Pt$_{2}$SnO$_{6}$ [No. 14], (010) facet | r²SCAN | surface energy 1.9 J/m2
Pt$_{2}$ThSe$_{4}$ [No. 12] | r²SCAN+rVV10 | shear modulus 28 GPa | Young's modulus 74 GPa
SrCu$_{6}$O$_{4}$ [No. 50], temperature: 300 | Boltzmann equation in PET-MAD, on a structure that the potential relaxed and DFT didn't | mean lattice thermal conductivity at 300 K by the Boltzmann equation in a learned potential 1.75 W/(m K) | lattice thermal conductivity in its best direction at 300 K by the Boltzmann equation in a learned potential 2.22 W/(m K) | lattice thermal conductivity in its worst direction at 300 K by the Boltzmann equation in a learned potential 1.31 W/(m K) | ratio of the best direction's lattice thermal conductivity to the worst's at 300 K by the Boltzmann equation in a learned potential 1.69 | mean lattice thermal conductivity with one isotope of each element at 300 K by the Boltzmann equation in a learned potential 1.76 W/(m K) | mean width of the phonons, as a share of their frequency, at 300 K by the Boltzmann equation in a learned potential 2.93 %
MgMoSeO$_{6}$ [No. 18] | an optimally tuned hybrid with spin-orbit coupling | calculated band gap 5.1 eV
Mg$_{2}$Ga$_{2}$(CN$_{2}$)$_{5}$ [No. 2] | r²SCANh, of the electrons alone, at long wavelengths | birefringence 0.471 | refractive index 1.782
Hf$_{3}$CoIr$_{2}$Bi$_{3}$ [No. 44] | r²SCAN | volume 21 Å³/atom
Bi$_{3}$Pt$_{3}$O$_{11}$ [No. 201], (100) facet | r²SCAN | work function 5.2 eV
YTiO$_{3}$ [No. 2] | HSE06, on the structure from r²SCAN+U, of the electrons alone, at long wavelengths | refractive index in HSE06 2.051 | birefringence in HSE06 0.080
delafossite copper(I) gallium oxide [No. 166], temperature: 300, mass of: Ga, mass: 114.8 | Boltzmann equation in r²SCAN, with Ga's mass set to 114.8 | share of the lattice thermal conductivity that is tunnelling between modes at 300 K by the Boltzmann equation in r2SCAN, with one element's mass changed 0.45 % | share of the heat-carrying phonons' scattering that is by four-phonon collisions at 300 K by the Boltzmann equation in r2SCAN, with one element's mass changed 14.2 % | free path beyond which half of the heat is carried at 300 K by the Boltzmann equation in r2SCAN, with one element's mass changed 155.6 nm | lattice thermal conductivity along a at 300 K by the Boltzmann equation in r2SCAN, with one element's mass changed 21.61 W/(m K) | lattice thermal conductivity along b at 300 K by the Boltzmann equation in r2SCAN, with one element's mass changed 21.61 W/(m K) | lattice thermal conductivity along c at 300 K by the Boltzmann equation in r2SCAN, with one element's mass changed 38.72 W/(m K)
Ti$_{4}$Si$_{2}$N$_{7}$ [No. 164] | r²SCAN | formation energy -1.6 eV/atom
MgFe$_{2}$PdO$_{6}$ [No. 146] | r²SCAN+U | shear modulus 90 GPa | Young's modulus 234 GPa
CsGaP [No. 71] | r²SCAN | bulk modulus 16 GPa